Computed values

r²SCAN run on Lu3PBi2 (P-3m1), -2.25% biaxial strain in the (0001) plane, other dimensions held (remark: doubtful) finished: E_strain = 15.23 meV per atom
SevenNet-l3i5 (machine-learned potential) run on monoclinic Pb₂HgS₂Cl₂ (C2/m, no. 12), under biaxial strain of +2% in the (001) plane finished: E_strain = 3.002 meV per atom, average in-plane stress (tensile positive) = 0.710 GPa
PET-OMat-S (machine-learned potential) run on PdCuSn4 (P4/mmm), +0.75% uniaxial strain along [001] finished: E_strain = 0.108 meV per atom, uniaxial normal stress (compression negative) = 0.198 GPa
PBEsol run on rhombohedral LiF₂H (R3̄m, no. 166), under biaxial strain of +1.5% in the (112̄0) plane finished: E_strain = 1.702 meV per atom, average in-plane stress (tensile positive) = 2.135 GPa
r²SCAN run on Sr6AsP2At3 (C2/m), -1% uniaxial strain along [100] finished: E_strain = 0.628 meV per atom, uniaxial normal stress (compression negative) = -0.518 GPa
PET-OMat-S+D3(BJ) (machine-learned potential) run on orthorhombic Al₅Sb₃Te₃ (Pmm2, no. 25), under biaxial strain of +0.5% in the (001) plane finished: E_strain = 0.318 meV per atom, average in-plane stress (tensile positive) = 0.330 GPa
r²SCAN run on Ga7P4Sb3 (R3m), -0.75% biaxial strain in the (11-20) plane finished: E_strain = 1.248 meV per atom, average in-plane stress (tensile positive) = -1.088 GPa
SG4 run on triclinic CaZrSiGeO₇ (P1, no. 1), under biaxial strain of -2.4% in the (001) plane finished: E_strain = 10.41 meV per atom, average in-plane stress (tensile positive) = -5.181 GPa
Tersoff (force field) run on rhombohedral ordered Si₀.₃₇₅Ge₀.₆₂₅ (R3m, no. 160), under biaxial strain of +1.5% in the (0001) plane finished: E_strain = 5.794 meV per atom, average in-plane stress (tensile positive) = 2.802 GPa
r²SCAN run on monoclinic Sc₂In₂Al₃N₇ (Cm, no. 8), ε_[010] = -0.8%, uniaxial finished: E_strain = 0.584 meV per atom, uniaxial normal stress (compression negative) = -2.032 GPa
TM run on tetragonal Ca₂Ir₃As₄ (P4mm, no. 99), ε_[001] = -0.75%, uniaxial finished: E_strain = 0.362 meV per atom, uniaxial normal stress (compression negative) = -0.783 GPa
EAM (force field) run on rhombohedral Fe₅Co₂Pt (R3m, no. 160), under biaxial strain of +1.5% in the (0001) plane finished: E_strain = 6.816 meV per atom, average in-plane stress (tensile positive) = 6.174 GPa
r2SCAN+rVV10 run on 2H-MoTe2 (P63/mmc), +1.5% shear strain between [11-20] and [0001] finished: E_strain = 0.329 meV per atom, shearing stress (τ) = 0.271 GPa
PBEsol run on chalcopyrite CdSnAs2 (I-42d), +3% biaxial strain in the (001) plane finished: E_strain = 9.558 meV per atom, average in-plane stress (tensile positive) = 1.810 GPa
PBEsol run on CdZn4Se4Te (R3m), +2% biaxial strain in the (0001) plane, other dimensions held finished: E_strain = 7.071 meV per atom, average in-plane stress (tensile positive) = 2.394 GPa
r2SCAN+D3(BJ) run on trigonal ordered SnS₁.₂Te₀.₈ (P3m1, no. 156), +1.6% (0001) biaxial strain, out-of-plane dimension fixed (remark: doubtful) finished: E_strain = 4.943 meV per atom
r²SCAN run on rhombohedral ordered CdS₀.₅Se₀.₅ (R3̄m, no. 166), [11̄00], [112̄0] shear strain component = +3% finished: E_strain = 2.219 meV per atom, shearing stress (τ) = 1.068 GPa
SevenNet-0 (machine-learned potential) run on monoclinic AgCu₄NiSn₂ (Pm, no. 6), under biaxial strain of +1% in the (010) plane finished: E_strain = 0.885 meV per atom, average in-plane stress (tensile positive) = 0.929 GPa
r²SCAN run on rhombohedral Mg₄Pt₂Ag (R3̄m, no. 166), -2.4% (0001) biaxial strain, out-of-plane dimension fixed (remark: doubtful) finished: E_strain = 15.06 meV per atom
r2SCAN+rVV10 run on B2 IrAl, under biaxial strain of +1.5% in the (111) plane finished: E_strain = 9.117 meV per atom, average in-plane stress (tensile positive) = 7.122 GPa
GAM run on rhombohedral ordered SnS₀.₂Te₀.₈ (R3̄m, no. 166), under biaxial strain of -1% in the (101̄0) plane finished: E_strain = -1.186 meV per atom, average in-plane stress (tensile positive) = -0.333 GPa
MACE-MPA-0+D3(BJ) (machine-learned potential) run on La2Te2S (R-3m), +1.5% biaxial strain in the (0001) plane finished: E_strain = 1.698 meV per atom, average in-plane stress (tensile positive) = 0.496 GPa
rVV10 run on rhombohedral BiOF (R3̄m, no. 166), [11̄00], [0001] shear strain component = +1.5% finished: E_strain = 0.399 meV per atom, shearing stress (τ) = 0.541 GPa
MACE-MPA-0 (machine-learned potential) run on tetragonal Ta₂Cr (I4/mmm, no. 139), +1% [110] uniaxial strain, lateral dimensions fixed finished: E_strain = 1.748 meV per atom, uniaxial normal stress (compression negative) = 3.493 GPa